Simulation summary

## elementary step CHCHCHCHC* → CHCHCHC* + CH* on RhAl(110) with mixed Al/Rh termination
r2SCAN+rVV10//rev-vdW-DF2 results
remark: not checked against measurements
reaction energy with each species adsorbed separately: 0.62 eV

## CH2CHCH2-precovered Mo(110) (1.8 CH2CHCH2 per nm²) with adsorbed NH2, supercell area of 1.12 nm²
r2SCAN+rVV10//rev-vdW-DF2 results
remark: the same calculation in rev-vdW-DF2 missed its lab check on clean surfaces
formation energy referenced to gas-phase NH3 and H2: -1.28 eV
coverage-induced change in adsorption energy from the clean surface (positive if weaker): 0.02 eV

## isolated neutral Kr–Pb atom pair, lowest electronic state found, head-on collision, vs. center-of-mass energy
scalar-relativistic CCSD(T) results
remark: not checked against measurements; lacks spin-orbit coupling, which matters here
distance of closest approach at 1 eV: 2.508 Å
distance of closest approach at 3 eV: 2.228 Å
distance of closest approach at 10 eV: 1.892 Å
distance of closest approach at 30 eV: 1.579 Å
distance of closest approach at 100 eV: 1.246 Å

## W native oxide, modeled as a-WO3 with 4.1 OH/nm², reaction O-H* + MoF6 → O-MoF5* + HF, surface cell area 1.46 nm²
rev-vdW-DF2//r2SCAN+rVV10 results
remark: not checked against measurements; one patch of a glass that a learned potential made
overall reaction energy, separated reactants to separated products: -0.25 eV

## cubic BAs in F-43m, Ni on B's site
DD-RSH-CAM results
remark: less sure for a partly filled d or f shell; this method missed its lab check
E(+1/0) - E_VBM: 0.13 eV
E_CBM - E(+1/0): 1.67 eV
E(0/-1) - E_VBM: 0.51 eV
E_CBM - E(0/-1): 1.29 eV

## diamond cubic Si in Fd-3m, Ge on Si's site next to interstitial Co, charge +1, spin 1, about C2v symmetry, nucleus: Si with 4 Si at 2.35 to 2.36 Å, 4.52 Å from the atom with the most spin, mean of 4 alike
HSE results
remark: the isotropic part lacks core polarization
²⁹Si principal hyperfine coupling constant (smallest in magnitude): -3.16 MHz
²⁹Si principal hyperfine coupling constant (intermediate in magnitude): -3.30 MHz
largest-magnitude principal value of the ²⁹Si hyperfine tensor: -4.76 MHz

## aqueous cleavage of the Si-C bond of Si(OH)3-CH2OH (a cluster model of a low-k film, as made or after a plasma) by F⁻, 3 additional explicit water molecules, 1 M etchant, associative mechanism
B3LYP-D4/C-PCM results
remark: this method missed its lab check
Gibbs free energy rise ΔG (25 °C, between the two barrier-defining points of ωB97M-V): 159.0 kJ/mol

## Al6Re in Cmcm, jump of one host Al atom into a neighboring Al vacancy, 2.51 Å jump with fractional vector 0, -0.26, -0.2, from the 8f Al site to an equivalent one
PBEsol + a wind-force scattering model results
remark: the same calculation in r2SCAN missed its lab check; the calculated sign isn't robust; its sign is often wrong in transition metals
wind effective valence times resistivity, K, with the current parallel to the atomic jump (negative sign for a wind force along the electron flow): -14 μΩ-cm

## aqueous-phase Si–F cleavage through H3PO4 attack on a Si(SiH3)3–F cluster representing silicon after halogen etching, 3 additional explicit water molecules, 1 M etchant, associative mechanism
ωB97M-V/SMD//B3LYP-D4 results
remark: this method missed its lab check
free energy of the pre-reaction complex with respect to the isolated reactants at 25 °C: 19.7 kJ/mol
relative Gibbs energy of the intermediate adduct (25 °C, separated reactants taken as zero): 46.8 kJ/mol
Gibbs free energy ΔG at 25 °C of the second transition state, in which the Si–F bond breaks and H is transferred, referenced to infinitely separated reactants: 61.3 kJ/mol
ΔG of the product complex vs. separated reactants (25 °C): 25.2 kJ/mol

## wurtzite AlN co-doped with Zn (4.17% of cation sites) and Zr (4.17% of cation sites), 0 GPa, Al44Zn2Zr2N48 quasirandom supercell, single configuration
HSE results
remark: the same calculation in r2SCAN+rVV10 missed its lab check
ordinary component of the high-frequency dielectric tensor, E ⊥ c: 4.32
ε∞ (E ∥ c): 4.53

## reduced-density amorphous InGaZnO4 (ρ = 5.53 g cm⁻³), Ga atom (bonded to 4 O at 1.76 to 1.93 Å), defect-free quenched configuration #7
HSE06 on r2SCAN geometries results
remark: such values missed their lab check; a learned potential made the glass
gallium-71 quadrupolar coupling C_Q: -28.6 MHz

## alpha-quartz SiO2 in P3221, Sn on Si's site next to a vacancy of O, charge +2, atom: Sn with 5 O at 1.88 to 2.44 Å, part of the defect
r2SCAN ΔSCF results
remark: such values missed their lab check, which had only other elements
Sn 3d XPS shift due to final-state effects (referenced to tin substituting for silicon in the 0 charge state): -0.20 eV

## Ti2N in P42/mnm, dissolved Au, rich limits set by the pure elements or spontaneous vacancies, ignoring other compounds
PBEsol on r2SCAN geometries results
remark: the same calculation in r2SCAN missed its lab check; this route is in doubt
Q (V_Ti mechanism, equilibrium, Ti-rich, from the most stable site): 5.20 eV
equilibrium activation energy for diffusion by the Ti vacancy mechanism, relative to its most stable site (N-rich limit): 2.78 eV

## AlN(10-10), with one OH on each top Al and one H on each top N, after adsorbing 4.3 HF per nm², 0.93 nm² supercell
r2SCAN+rVV10 results
remark: a rebuilt layer, which a real surface needn't reach; from a provisional projection; the starting surface has a lower form
mean H-N ICOHP for added H bonded to 1 N: -8.80 eV
mean ICOBI per H–N bond, added H with 1 N neighbours: 0.85

## gas-phase reaction MoO2(acac)2 → MoO2(CH3C(O)CHC(CH2)O) + Hacac, Hacac: acetylacetone (enol), acac: acetylacetonate
transition-state theory on ωB97M-V//PBE0-D3(BJ) with Lindemann falloff results
remark: this method missed its lab check on main-group rates; the saddle lies below the separated products
log10(k_uni/s⁻¹) at 300 °C, 100 Pa N2 buffer gas: -4.1

## Hf0.5Zr0.5O2 (polar orthorhombic Pca2₁) doped with Fe on 12.5% of the cation sublattice and charge-balanced by vacancies on 3.12% of O sites, 0 GPa, Hf14Zr14Fe4O62 quasirandom supercell, single configuration
r2SCAN+rVV10 results
density ρ: 7.775 g/cm³
effective phonon frequency of the polar modes: 290 cm^-1